amorphous In-Ga-O with In:Ga = 1:2, In atom (neighbours O at 2.07, 2.07, 2.20, 2.28, 2.28 and 2.53 Å; nearest metal In at 3.02 Å), quenched structure 8, no defects / r²SCAN ΔSCF (remark: not checked against measurements; a learned potential made the glass) / core-electron binding energy shift ΔCEBE of In 3d from the In mean in the defect-free film 0.47 eV
Si2H6* → SiH3SiH2* + H* on Co/Si-terminated CoSi(100) with 1.3 iPr-amd per nm², 1.56 nm² cell, iPr-amd: N,N'-diisopropylacetamidinate / RPBE//rev-vdW-DF2 (remark: not checked against measurements; it may split as it lands) / reaction energy at infinite separation of the adsorbed species -0.61 eV
single Al interstitial in amorphous sp² BN, mean of per-cell minimum-energy sites / r²SCAN+rVV10 on r²SCAN geometries (remark: not checked against measurements; the glass is a bond-switching model; charge or spin leaves the guest in some cells; an electronic state is unsure; a charge between them is left out, as it didn't stay on the guest; inside a band) / (+/3+) level relative to the valence band maximum -0.83 eV
amorphous mixed oxide of indium, gallium and zinc in the atomic proportions 10:1:1, O atom (bonded to 3 In and 1 Ga; 2.79 Å from the defect) at an O vacancy with one H 2.6 Å away (charge -1; as H on metal; the missing O was bonded to 3 In; the metals nearest to the vacant site are In at 1.9 Å, In at 2.2 Å, In at 2.3 Å, In at 2.9 Å and Zn at 3.2 Å) / HSE06 on r²SCAN geometries (remark: such values missed their lab check; a learned potential made the glass; it may ionize in a larger cell; metals trap two of the electrons, and in HSE06 such forms are almost never as stable as charge +1) / ¹⁷O NMR quadrupolar coupling parameter C_Q 2.56 MHz
interstitial F in amorphous In-Zn oxide (In:Zn = 1:5), at a site where it rests at charge -1 as a fluoride ion, with F bonded to Zn at 1.96 Å, Zn at 2.04 Å, Zn at 2.10 Å, Fermi level at the conduction band minimum, against ½F2 / HSE06 (remark: a learned potential made the glass; not checked against measurements; one site in one model) / defect formation energy, q = -1 -2.64 eV
HfO2 (Pca2_1, no. 29), In substituting for Hf (InHf), spin magnetic moments of 0 and 1 μB in charge states -1 and -2, respectively / DD-r²SCAN + one-dimensional multiphonon theory with HSE06 coupling (remark: one charge is never the lowest (negative U); from an extrapolated curve; such values missed their lab check badly, and real capture can be far faster) / electron capture cross-section σ_n at 300 K via direct multiphonon emission, defect charge q = -1 before capture 2.7e-18 cm²
otherwise H-terminated Si(110), band of the symmetric Si-Cl stretch of Cl bonded to Si (mixed with the motion of the slab's own bonds; Si-Si stretch of Si bonded to three Cl and Si; the lower in wavenumber of 2 such; one mode per cell) at the reacting site after the step SiCl4(g) → SiCl3* + Cl* (at two bonded surface atoms (bare Si and bare Si)), lateral cell size 1.3 nm² / PBEsol (remark: not checked against measurements; the product may have lower forms; less sure, as it couples to atoms that were held) / out-of-plane IR intensity per cell 2.7 km/mol
ordered Sc0.125Al0.875N (Cm, no. 8), B substituting for Sc (BSc), ordered phase of the alloy / HSE06 (remark: the host's gap may be too narrow) / (0/+) level relative to the valence band maximum 0.82 eV / (0/+) level's depth below the conduction band minimum 4.53 eV
Cu (Fm-3m, no. 225), ordered alloy with Cr substituting for 1 of 16 Cu atoms, neutral Im-3m Cu15Cr cell, [110] uniaxial tensile loading, all other stresses relaxed to zero / RPBE / tensile Cauchy stress σ at a strain of 10% 3.76 GPa
bixbyite In2O3 (Ia-3), Mg on In's site next to interstitial F, charge -1, spin 1/2, on the In site with 6 O at a mean 2.18 Å, about C1 symmetry, nucleus: F with 2 In at 2.13 to 2.16 Å and 1 O at 2.33 Å, part of the defect, 2.33 Å from the atom with the most spin / r²SCAN on HSE06 geometries (remark: a lower, rearranged state exists; in a test radical the isotropic part was over 25% off the all-electron value) / ¹⁹F isotropic hyperfine interaction A_iso 115 MHz / ¹⁹F axial hyperfine parameter (A∥ − a_iso)/2 118 MHz
(0001)-oriented α-Al2O3 with a hydroxylated surface (15.3 bridging OH sites/nm²), band of the antisymmetric C-H stretch of CH3 bonded to Si (6 modes per cell) at the reacting site before the step O-SiMe3* + Al2Me6 → O-Al2Me5* + SiMe4 (earlier: SiMe3(NMe2) binds at O-H and loses NMe2 as HNMe2), lateral cell size 1.4 nm² / PBEsol (remark: such values missed their lab check in r2SCAN+rVV10) / intensity-weighted ⟨ν̃_harm⟩ 3024 cm-1
HfO4Si (I4_1/amd, no. 141), vacancy–F defect pair (VHf–FO), charge 0, spin 1/2, about C1 symmetry, nucleus: F with 1 Si at 1.62 Å and 1 Hf at 2.46 Å, part of the defect, 3.14 Å from the atom with the most spin / r²SCAN on HSE06 geometries (remark: this charge is never the stable one) / ∫(ρ↑ − ρ↓) dV over the atom's Voronoi cell 0.000 electrons
surface reaction N2H4(ads) → 2 NH2(ads) on Ru(0001) with CH3 preadsorbed at a coverage of 5.9 nm⁻², simulation cell of 1.02 nm² in the surface plane / harmonic transition-state theory on RPBE//rev-vdW-DF2 / lg(k_fwd/s⁻¹) at 200 °C 10.5 / lg(k_fwd/s⁻¹) at 300 °C 10.9 / lg(k_fwd/s⁻¹) at 400 °C 11.3 / log10 of the reverse rate constant in s⁻¹ at 300 °C, per site at unit coverages -5.5
clean Mo(110) surface, band of the Si-Cl stretch of Cl bonded to Si (mixed with the Mo-Si stretch of Si bonded to three Cl and Mo; one mode per cell) at the reacting site after the step SiCl4 → SiCl3* + Cl*, lateral cell size 1.1 nm² / PBEsol (remark: the product may have lower forms) / mean length of the bonds involved in the stretch 2.071 Å
hexagonal GaN, F–Cd defect pair (FN–CdGa), charge 0, spin 1/2, about C1 symmetry, nucleus: Cd with 3 N at 2.15 to 2.18 Å and 1 F at 2.36 Å, part of the defect, 3.13 Å from the atom with the most spin / r²SCAN on HSE06 geometries (remark: this charge is never the stable one; the isotropic part lacks core polarization) / ¹¹¹Cd isotropic hyperfine coupling constant -568 MHz / ¹¹¹Cd dipolar hyperfine constant A_dip (A∥ = A_iso + 2A_dip) -32.9 MHz
P42/nmc-phase Hf0.5Zr0.5O2 whose cation sites are 12.5% Y and whose O sites are 3.12% vacant, the vacancies compensating the dopant, epitaxial constraint: polar phase (001), biaxial strain +2%, orientation of lowest energy for this phase, 1 SQS, Hf14Zr14Y4O62 / LDA (remark: the same calculation in r2SCAN+rVV10 missed its lab check; the tetragonal cell is distorted, and is tetragonal only on average) / energy relative to the polar orthorhombic Pca2_1 film 8.3 meV per formula unit
thermal ALD of Rh on Rh(211) from Rh(MeCp)(chd), then CH3OH, doses: 10 Pa for 2 s then 100 Pa for 10 s, with 5 s purges, chd: 1,3-cyclohexadiene / a mean-field microkinetic model on optB88-vdW//rev-vdW-DF2 (worse than guessing on published processes) (remark: this model missed its lab check; every site acts as a step edge in the model; the precursor already loosens a ligand as it lands; the model has no sink for the precursor's carbon, so any that stays limits growth; self-limited growth, with solid C favoured; not yet steady; growth that counts as self-limited may still rise with the dose) / net growth per cycle (GPC) of Rh at 300 °C 7.1 atoms/nm²
β-Si3N4(0001) with 6.0 surface NH2 and 6.0 surface NH species per square nanometre, reaction N-SiH2(NEt2)* + NH2 → N-SiH2(NH2)* + NEt2 (ligand's substitution by a radical; following N-H* + SiH2(NEt2)2 → N-SiH2(NEt2)* + HNEt2; the grafted Si is bonded to one NH of the surface), 1.50 nm² slab cell / transition-state theory on HSE06-D3(BJ)//r²SCAN+rVV10 with a ωB97M-V cluster correction (remark: not checked against measurements) / log k (base 10, s⁻¹) relative to the beginning of the reaction pathway, T = 300 °C 8.2 / log k (base 10, s⁻¹) relative to the beginning of the reaction pathway, T = 400 °C 8.6
a 3-atom Cu cluster on bare monoclinic WO3(001), lowest form found, unreacted with the surface / rev-vdW-DF2 (remark: the same calculation in r2SCAN+rVV10 missed its lab check) / binding energy per atom relative to isolated adatoms (positive = bound) -0.38 eV / ΔE for detaching one adatom to infinite separation on the surface -0.24 eV / formation energy per metal atom (reference: bulk metal) 0.84 eV / binding energy per atom relative to free atoms (positive = bound) 2.75 eV
α-In2Se3-type monolayer of GaInSe3 (Se-Ga-Se-In-Se from the bottom), polarization-flipped form with the fourfold metal on top, at the lattice of the polar form with the fourfold metal at the bottom / r2SCAN (remark: not checked against measurements) / E_VBM − E_vac (top side) -5.458 eV / conduction band minimum relative to the top vacuum level -4.012 eV
solid La(C5HMe4)3 (C5HMe4 has SMILES Cc1c(C)c(C)[cH-]c1C), hypothetical molecular crystal, R-3, primitive cell containing 2 f.u., structure prototype: the Ce analog / rev-vdW-DF2 (remark: this method missed its lab check on differences between like compounds; this functional's sublimation energies depend on the pseudopotentials) / static-lattice sublimation energy 154.0 kJ/mol / sublimation enthalpy ΔH_sub at 298 K 150.0 kJ/mol / cohesive energy of the crystal relative to unrelaxed molecules 157.9 kJ/mol / molecular relaxation energy (gas-phase minimum minus isolated molecule at its crystal geometry) -4.0 kJ/mol
dried non-crystalline SiO2 with strained, surface-exposed Si and free OH at an areal density of 1.4 nm⁻², surface O atom (bonded to H and Si, and to Al of the adsorbate; level with the adsorbate-free surface's top heavy atom) beside intact adsorbed AlEt3, surface concentration Γ = 0.69 nm⁻² / r²SCAN+rVV10 (remark: one small patch, and a learned potential made the glass; the surface is metastable, as it has a lower form; at best metastable, as a reacted form is lower) / interatomic distance between bonded O and H atoms 0.97 Å / interatomic distance between bonded O and Si atoms 1.67 Å / O(surface)-Al(adsorbate) bond distance 2.05 Å
the reaction CuI* → Cu* + I* on Al-terminated θ-CuAl2(001) precovered with 15.7 Al per nm², 1.46 nm² cell / RPBE//rev-vdW-DF2 (remark: the surface itself rearranges; it may split as it lands) / energy barrier for the surface reaction from the adsorbed initial state 0.00 eV
amorphous Ga-Zn-O with Ga:Zn = 1:1, O atom (bonded to 3 Ga; 3.28 Å from the defect) at an O vacancy (charge +2; the missing O was bonded to 2 Ga and 1 Zn; nearest metals Zn at 1.5 Å, Ga at 2.1 Å, Ga at 2.9 Å, Zn at 3.1 Å and Ga at 3.3 Å) / r2SCAN (remark: such values missed their lab check; a learned potential made the glass; includes a lasting rearrangement of the glass) / ¹⁷O NMR quadrupolar coupling parameter C_Q 5.61 MHz / η (EFG) 0.42
amorphous mixed oxide of indium, gallium and zinc in the atomic proportions 3:1:1, In atom (bonded to 4 O; 3.18 Å from the defect) at interstitial H (charge +1; as a hydroxyl; nearest metals In at 2.6 Å, Ga at 2.7 Å, In at 2.7 Å, In at 2.9 Å and In at 3.0 Å) / LAK on r²SCAN geometries (remark: such values missed their lab check, which had only other elements; a learned potential made the glass; the sign means little, as η is near 1) / nuclear quadrupole interaction constant C_Q(¹¹⁵In) -293 MHz
GaAs(110) with all Ga on-top sites singly occupied by OH and all As on-top sites by H, band of the Ga-O stretch of O bonded to Ga and Si (mixed with the Si-O stretch of O bonded to Ga and Si; one mode per cell) at the reacting site after the step O-H* + SiMe3(NMe2) → O-SiMe3* + HNMe2, lateral cell size 1.4 nm² / PBEsol (remark: not checked against measurements; the product may have lower forms; rough, from few k-points) / IR band intensity per simulation cell (sum over both field directions parallel to the surface) 86 km/mol
4H-SiC (P63mc) with Zn on 6.25% of the Si sites (3.0×10²¹ cm⁻³), periodic array of neutral dopants, site beside 4 C (hexagonal), at the undoped r2SCAN lattice, site symmetry 3m, no spin-orbit coupling / r2SCAN (remark: not checked against measurements; another form is close in energy, and other methods may prefer it; its carriers are neither clearly free nor bound) / CBM shift upon doping, with host-core alignment 0.289 eV / spectral weight retained by the conduction band edge 92 % / proportion of the CBM wavefunction residing on Zn 2.8 % / difference in conduction band edge energy between spin channels (minority minus majority) 0.015 eV
β-Ga2O3, vacancy–N defect pair (VGa–NO), 4 O around the Ga site (mean 1.84 Å) and 3 Ga around the O site (mean 1.87 Å), M = 2 μ_B for charge 0, 1 μ_B for charge -1 / HISS (remark: one charge is never the lowest (negative U); such values missed their lab check) / lattice relaxation energy in charge state 0, starting from the relaxed structure of charge state -1 1.79 eV / Huang-Rhys parameter for charge state 0, from the relaxed geometry of charge state -1 65 / effective vibrational energy ħΩ of the charge 0 state along the 0/-1 configuration coordinate 24 meV / lattice relaxation energy in charge state -1, starting from the relaxed structure of charge state 0 1.79 eV / Huang-Rhys parameter for charge state -1, from the relaxed geometry of charge state 0 57 / effective vibrational energy ħΩ of the charge -1 state along the 0/-1 configuration coordinate 28 meV
lutetium-doped ZrO2 in the polar Pca2_1 phase, Lu on 6.25% of cation sites with compensating V_O on 1.56% of O sites, (001) film, biaxial strain ε = -2%, one Zr30Lu2O63 quasirandom cell, lowest-lying unconstrained +P to −P path found, 32 f.u. / PBEsol (remark: not checked against measurements) / switching barrier E_b 23.6 meV per formula unit
gaseous SeCl(NHtBu), name: (tert-butylamido)chloroselenium / r²SCAN-D4//ωB97X-D3(BJ) (remark: not checked against measurements) / vertical IP 8.39 eV / adiabatic electron affinity (anion is a weakly bound complex of fragments) 1.88 eV / vertical detachment energy (VDE) of the anion as a loosely bound fragment complex 3.56 eV
amorphous In-Zn-O with In:Zn = 1:1, Zn atom (bonded to 4 O at 1.92 to 2.06 Å), quenched structure 6, no defects / LAK on r²SCAN geometries (remark: such values missed their lab check; a learned potential made the glass) / QCC C_Q for Zn-67 21.5 MHz
4H-SiC (P63mc), Be on Si's site next to Ga on Si's site, 4H polytype, charge 0, spin 1/2, on the hexagonal site of Si and the hexagonal site of Si, about C1 symmetry, nucleus: C with 3 Si at 1.85 to 1.87 Å and 1 Be at 1.89 Å, with the most spin / DD-PBE0 on HSE06 geometries (remark: not fully relaxed; probably depends on the cell's size) / ¹³C Fermi contact term a 12.7 MHz / dipolar ¹³C hyperfine coupling constant T (A∥ = a_iso + 2T) 14.1 MHz / ∫(ρ↑ − ρ↓) dV over the atom's Voronoi cell 0.137 electrons